DFT results

crystal & system & functional & remark & result \\
\hline
Zn substituting for Ti at the (011) twin boundary in C54 TiSi2 & one solute atom per 1.13 nm², with a the shortest axis and c the longest & DFT (PBEsol) & not checked against measurements; the fracture surfaces are metastable & Rice-Wang change in cleavage work per impurity atom (negative when embrittling), impurity at its minimum-energy site on either cleaved surface -2.04 eV \\
Au at the coincidence interface of Cu(111) with Ru(0001) & one solute atom per 0.72 nm², matched at 13:12 surface cells, rotated by 16.1°, Ru strained by -2.7% and -2.7% & r2SCAN meta-GGA & this method missed its lab check; an idealized interface, with no sites tried inside the Ru; the conductor would break within itself first & Rice-Wang ΔW_sep per solute, solute retained on the cleaved Cu surface (< 0 embrittling) -0.62 eV; change in work of separation per area for cleavage that leaves the solute on copper -0.14 J/m2 \\
Cu at the Rh(111)/TiN(111) coincidence interface with Ti-terminated TiN & one solute atom per 1.00 nm², with TiN strained -0.4% and -0.4% to fit a 16:13 surface-cell match at 13.9° rotation & DFT (PBEsol) & the same calculation in r2SCAN missed its lab check; an idealized interface, with no sites tried inside the TiN; the conductor would break within itself first & Rice-Wang embrittlement energy per solute atom, signed negative for embrittlers and positive for cohesion enhancers, solute ending up on the TiN fracture surface 0.07 eV \\
Si_Sc substitutional defect at the Σ3 (112)[1-10] symmetric tilt GB in Al3Sc (L1_2) & areal solute density 1/1.64 nm⁻² & r2SCAN meta-GGA & not checked against measurements; the host has moments that may be an artifact; the cut leaves faces that lie above the crystal's plain ones & Rice-Wang change in cleavage work per impurity atom (negative when embrittling), impurity at its minimum-energy site on either cleaved surface -1.04 eV; work of separation with solute minus that without, per area (solute at the most stable site of either fracture surface) -0.10 J/m2; segregation energy at the free surface for the solute in its preferred site on either fracture surface, zero at a substitutional site in bulk Al3Sc (negative = segregates) -3.22 eV \\
Sn at the Σ7 [-111] symmetric tilt boundary with a (321) boundary plane in bcc Mo & areal solute density 1/0.93 nm⁻² & r2SCAN meta-GGA & only its sign was checked against measurements & Rice-Wang change in cleavage work per impurity atom (negative when embrittling), impurity at its minimum-energy site on either cleaved surface -1.88 eV; work of separation with solute minus that without, per area (solute at the most stable site of either fracture surface) -0.32 J/m2 \\
Mo atom at the [1-210]-axis symmetric tilt grain boundary on the (20-21) plane of hcp Ru & areal solute density 1/0.72 nm⁻² & RPBE & only its sign in r2SCAN was checked against measurements & Rice-Wang change in cleavage work per impurity atom (negative when embrittling), impurity at its minimum-energy site on either cleaved surface -0.18 eV \\
oxygen incorporated interstitially at the coincidence phase boundary between (111)-oriented Al3Sc and Ti-terminated, (111)-oriented TiN & one solute atom per 0.87 nm², with TiN strained -3.4% and -3.4% to fit a 1:4 surface-cell match at 0° rotation & r2SCAN meta-GGA & this method missed its lab check; an idealized interface, with no sites tried inside the TiN; the conductor would break within itself first & Rice-Wang embrittlement energy per solute atom, signed negative for embrittlers and positive for cohesion enhancers, solute ending up on the Al3Sc fracture surface -1.16 eV; change in work of separation per unit area, solute on the Al3Sc fracture surface -0.21 J/m2 \\
interfacial N in the Mo(110)/Si3N4(0001) coincidence interface (beta polymorph of Si3N4) & one solute atom per 1.05 nm², with Si3N4 strained 3.6% and 1.5% to fit a 15:2 surface-cell match at 19.5° rotation & DFT (PBEsol) & the same calculation in r2SCAN missed its lab check; an idealized interface, with no sites tried inside the Si3N4; the fracture surfaces are metastable; includes a transfer of charge that parted faces wouldn't have & Rice-Wang embrittlement energy per solute atom, signed negative for embrittlers and positive for cohesion enhancers, solute ending up on the Si3N4 fracture surface 2.27 eV \\
Ti at the Σ13 (431) symmetric tilt grain boundary about [-111] in fcc Cu & areal solute density 1/0.98 nm⁻² & r2SCAN meta-GGA & only its sign was checked against measurements & Rice-Wang change in cleavage work per impurity atom (negative when embrittling), impurity at its minimum-energy site on either cleaved surface 0.28 eV; work of separation with solute minus that without, per area (solute at the most stable site of either fracture surface) 0.05 J/m2 \\
Cl substituting for Si at the coincidence interface of Si-terminated CoSi2(111) with bcc Ta(110) & areal solute density 1/1.22 nm⁻², commensurate 5:8 surface cells, θ = 24.7°, ε(Ta) = 0.5%, -1.5% & r2SCAN meta-GGA & this method missed its lab check; an idealized interface, with no sites tried inside the Ta; the conductor would break within itself first & Rice-Wang embrittlement energy per solute atom, signed negative for embrittlers and positive for cohesion enhancers, solute ending up on the CoSi2 fracture surface -2.65 eV; change in work of separation per unit area, solute on the CoSi2 fracture surface -0.35 J/m2 \\
lead at the Σ7 (321)[-111] symmetric tilt grain boundary in fcc aluminum & areal solute density 1/1.19 nm⁻² & DFT (PBEsol) & only its sign in r2SCAN was checked against measurements & Rice-Wang change in cleavage work per impurity atom (negative when embrittling), impurity at its minimum-energy site on either cleaved surface -0.98 eV \\
interstitial H at the coincidence interface of tetragonal MoSi2(110) with Si-terminated 3C-SiC(111) & one solute atom per 0.71 nm², matched at 4:9 surface cells, rotated by 0.1°, SiC strained by -2% and -2.3% & DFT (PBEsol) & the same calculation in r2SCAN missed its lab check; an idealized interface, with no sites tried inside the SiC; includes a transfer of charge that parted faces wouldn't have & Rice-Wang embrittlement energy per solute atom, signed negative for embrittlers and positive for cohesion enhancers, solute ending up on the SiC fracture surface -1.38 eV \\